[r2SCAN+rVV10] Cs2ZrBi2 [Ibam]: minimum zirconium–bismuth bond distance d_min = 2.89 angstrom, minimum cesium–bismuth bond distance d_min = 3.90 angstrom
[r2SCAN] Pd6Cu2Sb [C2/m]: minimum palladium–copper bond distance d_min = 2.51 angstrom, minimum palladium–antimony bond distance d_min = 2.60 angstrom
[r2SCAN+rVV10] NaYbP2S6 [P-1]: minimum phosphorus–sulfur bond distance d_min = 1.98 angstrom, minimum ytterbium–sulfur bond distance d_min = 2.79 angstrom, minimum sodium–sulfur bond distance d_min = 2.83 angstrom
[r2SCAN] K2U2O7 [P21/c]: minimum uranium–oxygen bond distance d_min = 1.86 angstrom, minimum potassium–oxygen bond distance d_min = 2.68 angstrom
[r2SCAN] ZrNiRhAl [F-43m]: minimum nickel–aluminum bond distance d_min = 2.69 angstrom, minimum zirconium–nickel bond distance d_min = 2.69 angstrom, minimum zirconium–rhodium bond distance d_min = 2.69 angstrom
[r2SCAN+rVV10] CsRb2SbCl6 [R3]: minimum antimony–chlorine bond distance d_min = 2.61 angstrom, minimum rubidium–chlorine bond distance d_min = 3.24 angstrom, minimum cesium–chlorine bond distance d_min = 3.32 angstrom
[r2SCAN+U+rVV10] Tl2Cu2MnBr6 [C2/m]: minimum copper–bromine bond distance d_min = 2.34 angstrom, minimum manganese–bromine bond distance d_min = 2.66 angstrom, minimum thallium–bromine bond distance d_min = 3.35 angstrom
[r2SCAN] Y2Pd4Ga3Ge [P-4m2]: minimum palladium–gallium bond distance d_min = 2.45 angstrom, minimum palladium–germanium bond distance d_min = 2.53 angstrom, minimum yttrium–palladium bond distance d_min = 3.13 angstrom
[r2SCAN] CrIr [Pnma]: minimum chromium–iridium bond distance d_min = 2.61 angstrom
[r2SCAN+rVV10] CsMnCmSe3 [Cmcm]: minimum manganese–selenium bond distance d_min = 2.49 angstrom, Cm–Se nearest-neighbor distance = 2.92 angstrom, minimum cesium–selenium bond distance d_min = 3.62 angstrom
[r2SCAN+rVV10] C15H18Br3ClO3 [C2]: minimum carbon–hydrogen bond distance d_min = 1.08 angstrom, d_NN(C–C) = 1.29 angstrom, minimum carbon–oxygen bond distance d_min = 1.42 angstrom, minimum carbon–chlorine bond distance d_min = 1.80 angstrom, minimum carbon–bromine bond distance d_min = 1.92 angstrom
[r2SCAN] AgInO(SO4) [C2/c]: minimum sulfur–oxygen bond distance d_min = 1.48 angstrom, minimum indium–oxygen bond distance d_min = 1.98 angstrom, minimum silver–oxygen bond distance d_min = 2.19 angstrom
[r2SCAN] Y4Ta2Sn3C3 [C2/c]: minimum tantalum–carbon bond distance d_min = 2.15 angstrom, minimum yttrium–carbon bond distance d_min = 2.47 angstrom, d_NN(Sn–Sn) = 2.96 angstrom
[r2SCAN] SrZnOS (strontium zinc oxysulfide) [Pbca]: minimum zinc–oxygen bond distance d_min = 1.92 angstrom, minimum zinc–sulfur bond distance d_min = 2.41 angstrom, minimum strontium–oxygen bond distance d_min = 2.42 angstrom
[r2SCAN] NaBrF2 [P6_3/mmc]: minimum bromine–fluorine bond distance d_min = 1.99 angstrom, minimum sodium–fluorine bond distance d_min = 2.37 angstrom
[r2SCAN] K3PtF7 [P4/mbm]: minimum platinum–fluorine bond distance d_min = 1.94 angstrom, minimum potassium–fluorine bond distance d_min = 2.61 angstrom
[r2SCAN] CoRuAl2 [P4/mmm]: minimum cobalt–aluminum bond distance d_min = 2.53 angstrom, minimum ruthenium–aluminum bond distance d_min = 2.53 angstrom
[r2SCAN+U] CsZnMnF6 [Imma]: minimum manganese–fluorine bond distance d_min = 1.87 angstrom, minimum zinc–fluorine bond distance d_min = 1.95 angstrom, minimum cesium–fluorine bond distance d_min = 3.05 angstrom
[r2SCAN] YAu2Zn4 [Cmmm]: minimum gold–zinc bond distance d_min = 2.64 angstrom, minimum yttrium–gold bond distance d_min = 3.07 angstrom
[r2SCAN+rVV10] Rb2LiPdBr6 [R-3m]: minimum palladium–bromine bond distance d_min = 2.55 angstrom, minimum lithium–bromine bond distance d_min = 2.62 angstrom, minimum rubidium–bromine bond distance d_min = 3.60 angstrom
[r2SCAN] Na2Pb(BO3)2 [R-3]: minimum boron–oxygen bond distance d_min = 1.38 angstrom, minimum lead–oxygen bond distance d_min = 2.17 angstrom, minimum sodium–oxygen bond distance d_min = 2.29 angstrom
[r2SCAN+rVV10] C4H6O3 [P2_1/c]: minimum hydrogen–oxygen bond distance d_min = 0.98 angstrom, minimum carbon–hydrogen bond distance d_min = 1.08 angstrom, minimum carbon–oxygen bond distance d_min = 1.23 angstrom
[r2SCAN] Fe3RhPt2 [P4/mmm]: minimum iron–rhodium bond distance d_min = 2.59 angstrom, minimum iron–platinum bond distance d_min = 2.66 angstrom
[r2SCAN] Ba2Rh2Si [C2/c]: minimum rhodium–silicon bond distance d_min = 2.39 angstrom, minimum barium–rhodium bond distance d_min = 3.25 angstrom
[r2SCAN] Pt2ZrIn [P6_3/mmc]: minimum platinum–indium bond distance d_min = 2.70 angstrom, minimum platinum–zirconium bond distance d_min = 2.93 angstrom
[r2SCAN] Y2Zn [I4/mmm]: minimum yttrium–zinc bond distance d_min = 3.08 angstrom
[r2SCAN] Ba5Ga2Bi [I4/mcm]: d_NN(Ga–Ga) = 2.59 angstrom, minimum barium–gallium bond distance d_min = 3.49 angstrom, minimum barium–bismuth bond distance d_min = 3.76 angstrom
[r2SCAN+rVV10] InSn2GeTe4 [P2/m]: minimum germanium–tellurium bond distance d_min = 3.03 angstrom, minimum indium–tellurium bond distance d_min = 3.08 angstrom, minimum tin–tellurium bond distance d_min = 3.11 angstrom
[r2SCAN] La2CrPd3As4 [P-4m2]: minimum palladium–arsenic bond distance d_min = 2.51 angstrom, minimum chromium–arsenic bond distance d_min = 2.59 angstrom, minimum lanthanum–arsenic bond distance d_min = 3.30 angstrom
[r2SCAN] Na6Ge2S7 [C2/c]: minimum germanium–sulfur bond distance d_min = 2.19 angstrom, minimum sodium–sulfur bond distance d_min = 2.72 angstrom
[r2SCAN] CaYRu4 [F-43m]: d_NN(Ru–Ru) = 2.66 angstrom, minimum calcium–ruthenium bond distance d_min = 3.13 angstrom, minimum yttrium–ruthenium bond distance d_min = 3.13 angstrom
[r2SCAN] Zr2NbCo2 [Immm]: minimum niobium–cobalt bond distance d_min = 2.39 angstrom, minimum zirconium–cobalt bond distance d_min = 2.81 angstrom